| compound | space group | case | method | result |
|---|---|---|---|---|
| cubic Ba6Sn2NF | No. 225 | 119Sn nuclear gamma resonance (NGR) spectrum | r2SCAN+rVV10 | Sn Mössbauer isomer shift with respect to CaSnO3 or SnO2 1.85 mm/s; quadrupole splitting ΔEQ of Sn 0.00 mm/s |
| tetragonal PdPt6Sn | No. 123 | 119Sn nuclear gamma resonance (NGR) spectrum | DFT (r2SCAN) | Sn Mössbauer isomer shift with respect to CaSnO3 or SnO2 1.10 mm/s; quadrupole splitting ΔEQ of Sn 0.22 mm/s; EFG Vzz (Sn) -2.63 ×10²¹ V/m²; EFG asymmetry parameter η at the Sn site 0.00 |
| trigonal CsYSnI6 | No. 149 | 119Sn nuclear gamma resonance (NGR) spectrum | r2SCAN+rVV10 | Sn Mössbauer isomer shift with respect to CaSnO3 or SnO2 4.03 mm/s; quadrupole splitting ΔEQ of Sn 0.06 mm/s; EFG Vzz (Sn) -0.78 ×10²¹ V/m²; EFG asymmetry parameter η at the Sn site 0.00 |
| monoclinic Ag2Au6Sn | No. 12 | 119Sn nuclear gamma resonance (NGR) spectrum | DFT (r2SCAN) | Sn Mössbauer isomer shift with respect to CaSnO3 or SnO2 2.20 mm/s; quadrupole splitting ΔEQ of Sn -0.21 mm/s; EFG Vzz (Sn) 2.44 ×10²¹ V/m²; EFG asymmetry parameter η at the Sn site 0.36 |
| tetragonal LaScMgSn2 | No. 119 | 119Sn nuclear gamma resonance (NGR) spectrum | DFT (r2SCAN) | Sn Mössbauer isomer shift with respect to CaSnO3 or SnO2 1.86 mm/s; quadrupole splitting ΔEQ of Sn 1.32 mm/s; EFG Vzz (Sn) -14.6 ×10²¹ V/m²; EFG asymmetry parameter η at the Sn site 0.75 |
| CdSnSBr2 | Cmcm | 119Sn Mössbauer spectrum | r2SCAN+rVV10 | Sn Mössbauer isomer shift with respect to CaSnO3 or SnO2 3.70 mm/s; quadrupole splitting ΔEQ of Sn -1.41 mm/s; EFG Vzz (Sn) 16.1 ×10²¹ V/m²; EFG asymmetry parameter η at the Sn site 0.60 |
| tetragonal Cs2CdSnO4 | No. 82 | 119Sn nuclear gamma resonance (NGR) spectrum | DFT (r2SCAN) | Sn Mössbauer isomer shift with respect to CaSnO3 or SnO2 0.60 mm/s; quadrupole splitting ΔEQ of Sn -0.37 mm/s; EFG Vzz (Sn) 4.47 ×10²¹ V/m²; EFG asymmetry parameter η at the Sn site 0.00 |
| orthorhombic Sc3Cu4Sn2Si2 | No. 71 | 119Sn nuclear gamma resonance (NGR) spectrum | DFT (r2SCAN) | Sn Mössbauer isomer shift with respect to CaSnO3 or SnO2 1.79 mm/s; quadrupole splitting ΔEQ of Sn -0.89 mm/s; EFG Vzz (Sn) 10.2 ×10²¹ V/m²; EFG asymmetry parameter η at the Sn site 0.56 |
| SnGe2Cl6 | C2/c | 119Sn Mössbauer spectrum | r2SCAN+rVV10 | Sn Mössbauer isomer shift with respect to CaSnO3 or SnO2 3.80 mm/s; quadrupole splitting ΔEQ of Sn 1.10 mm/s; EFG Vzz (Sn) -13.3 ×10²¹ V/m²; EFG asymmetry parameter η at the Sn site 0.07 |
| rhombohedral CdMn2SnO6 | No. 146 | 119Sn nuclear gamma resonance (NGR) spectrum | DFT (r2SCAN) | Sn Mössbauer isomer shift with respect to CaSnO3 or SnO2 0.29 mm/s; quadrupole splitting ΔEQ of Sn -0.43 mm/s; EFG Vzz (Sn) 5.17 ×10²¹ V/m²; EFG asymmetry parameter η at the Sn site 0.00 |
| rhombohedral CaSnB2S6 | No. 148 | 119Sn nuclear gamma resonance (NGR) spectrum | DFT (r2SCAN) | Sn Mössbauer isomer shift with respect to CaSnO3 or SnO2 1.27 mm/s; quadrupole splitting ΔEQ of Sn 0.01 mm/s; EFG Vzz (Sn) -0.078 ×10²¹ V/m²; EFG asymmetry parameter η at the Sn site 0.00 |
| trigonal AgPuSnCl6 | No. 163 | 119Sn nuclear gamma resonance (NGR) spectrum | DFT (r2SCAN) | Sn Mössbauer isomer shift with respect to CaSnO3 or SnO2 4.36 mm/s; quadrupole splitting ΔEQ of Sn 0.05 mm/s; EFG Vzz (Sn) -0.56 ×10²¹ V/m²; EFG asymmetry parameter η at the Sn site 0.31 |
| monoclinic Ba5Sn2Bi5 | No. 12 | 119Sn nuclear gamma resonance (NGR) spectrum | r2SCAN+rVV10 | Sn Mössbauer isomer shift with respect to CaSnO3 or SnO2 2.43 mm/s; quadrupole splitting ΔEQ of Sn 1.54 mm/s; EFG Vzz (Sn) -18.3 ×10²¹ V/m²; EFG asymmetry parameter η at the Sn site 0.27 |
| cubic SrCaAgSn | No. 216 | 119Sn nuclear gamma resonance (NGR) spectrum | DFT (r2SCAN) | Sn Mössbauer isomer shift with respect to CaSnO3 or SnO2 2.02 mm/s; quadrupole splitting ΔEQ of Sn 0.00 mm/s |
| Na2Rh2SnO6 | C2/m | 119Sn Mössbauer spectrum | DFT (r2SCAN) | Sn Mössbauer isomer shift with respect to CaSnO3 or SnO2 0.65 mm/s; quadrupole splitting ΔEQ of Sn -0.88 mm/s; EFG Vzz (Sn) 10.4 ×10²¹ V/m²; EFG asymmetry parameter η at the Sn site 0.32 |
| tetragonal Ca2Pd5SnGe2 | No. 127 | 119Sn nuclear gamma resonance (NGR) spectrum | DFT (r2SCAN) | Sn Mössbauer isomer shift with respect to CaSnO3 or SnO2 1.65 mm/s; quadrupole splitting ΔEQ of Sn -0.41 mm/s; EFG Vzz (Sn) 4.98 ×10²¹ V/m²; EFG asymmetry parameter η at the Sn site 0.00 |
| Ba3Ag4Sn2 | C2/m | 119Sn Mössbauer spectrum | DFT (r2SCAN) | Sn Mössbauer isomer shift with respect to CaSnO3 or SnO2 1.96 mm/s; quadrupole splitting ΔEQ of Sn 1.22 mm/s; EFG Vzz (Sn) -14.0 ×10²¹ V/m²; EFG asymmetry parameter η at the Sn site 0.54 |
| monoclinic CuSnSbSe3 | No. 11 | 119Sn nuclear gamma resonance (NGR) spectrum | r2SCAN+rVV10 | Sn Mössbauer isomer shift with respect to CaSnO3 or SnO2 3.68 mm/s; quadrupole splitting ΔEQ of Sn -0.34 mm/s; EFG Vzz (Sn) 4.09 ×10²¹ V/m²; EFG asymmetry parameter η at the Sn site 0.02 |
| hexagonal Y3NiGa3Sn2 | No. 189 | 119Sn nuclear gamma resonance (NGR) spectrum | DFT (r2SCAN) | Sn Mössbauer isomer shift with respect to CaSnO3 or SnO2 1.89 mm/s; quadrupole splitting ΔEQ of Sn 1.49 mm/s; EFG Vzz (Sn) -18.0 ×10²¹ V/m²; EFG asymmetry parameter η at the Sn site 0.00 |
| La2Zn4Al3Sn | P-4m2 | 119Sn Mössbauer spectrum | DFT (r2SCAN) | Sn Mössbauer isomer shift with respect to CaSnO3 or SnO2 1.83 mm/s; quadrupole splitting ΔEQ of Sn 0.96 mm/s; EFG Vzz (Sn) -11.6 ×10²¹ V/m²; EFG asymmetry parameter η at the Sn site 0.00 |
| ZnIn2SnCl6 | P1 | 119Sn Mössbauer spectrum | r2SCAN+rVV10 | Sn Mössbauer isomer shift with respect to CaSnO3 or SnO2 3.65 mm/s; quadrupole splitting ΔEQ of Sn 1.54 mm/s; EFG Vzz (Sn) -18.2 ×10²¹ V/m²; EFG asymmetry parameter η at the Sn site 0.32 |
| C8H22I6N2Sn2 | C2/c | 119Sn Mössbauer spectrum | r2SCAN+rVV10 | Sn Mössbauer isomer shift with respect to CaSnO3 or SnO2 3.83 mm/s; quadrupole splitting ΔEQ of Sn 0.64 mm/s; EFG Vzz (Sn) -7.64 ×10²¹ V/m²; EFG asymmetry parameter η at the Sn site 0.19 |
| SmPdSn | Pnma | 119Sn Mössbauer spectrum | DFT (r2SCAN) | Sn Mössbauer isomer shift with respect to CaSnO3 or SnO2 1.71 mm/s; quadrupole splitting ΔEQ of Sn -0.89 mm/s; EFG Vzz (Sn) 10.7 ×10²¹ V/m²; EFG asymmetry parameter η at the Sn site 0.04 |
| tetragonal LaPd6Sn | No. 123 | 119Sn nuclear gamma resonance (NGR) spectrum | DFT (r2SCAN) | Sn Mössbauer isomer shift with respect to CaSnO3 or SnO2 1.73 mm/s; quadrupole splitting ΔEQ of Sn 0.39 mm/s; EFG Vzz (Sn) -4.73 ×10²¹ V/m²; EFG asymmetry parameter η at the Sn site 0.00 |